[r²SCAN+rVV10] clean Si(001)-(2×1) with its surface layer replaced by P, neutral S atom on Si's site, in-plane supercell area 2.36 nm² (remark: this method missed its lab check; includes a rearrangement of the surface; may include the trapping of the dopant's carrier): segregation energy from the ninth to the second atomic layer, negative if favourable = -0.71 eV, third-layer segregation energy between the dimer rows, referenced to the ninth layer, negative if favourable = -0.04 eV
[RPBE//r²SCAN+rVV10] clean Si(001)-(2×1) with its surface layer replaced by As, neutral Sn atom on Si's site, in-plane supercell area 2.36 nm² (remark: r2SCAN+rVV10 missed its lab check): segregation energy from the ninth to the second atomic layer, negative if favourable = -0.51 eV, third-layer segregation energy between the dimer rows, referenced to the ninth layer, negative if favourable = -0.38 eV, E(layer 4, between dimer rows) − E(layer 9) = -0.27 eV, energy of the atom in the fourth layer under a dimer row relative to the ninth layer = 0.20 eV, E(layer 6) − E(layer 9) = -0.02 eV
[HSE06-D3(BJ)//r²SCAN+rVV10] clean Si(001)-2×1, with its top layer of Sb, neutral Bi atom on Si's site, 2.36 nm² cell (remark: r2SCAN+rVV10 missed its lab check; includes a rearrangement of the surface; its electronic state is in doubt): segregation energy from the ninth to the second atomic layer, negative if favourable = -0.53 eV, segregation energy from the ninth to the third atomic layer (under a dimer row), negative if favourable = 0.29 eV, energy of the atom in the fourth layer under a dimer row relative to the ninth layer = 0.19 eV
[HSE06-D3(BJ)//r²SCAN+rVV10] clean Si(001)-(2×1) with its surface layer replaced by Ge, neutral Sb atom on Si's site, in-plane supercell area 2.36 nm² (remark: r2SCAN+rVV10 missed its lab check; its electronic state is in doubt; may include the trapping of the dopant's carrier; the reference's carrier lies at the surface, so it depends on that one's depth): segregation energy from the ninth to the second atomic layer, negative if favourable = -0.73 eV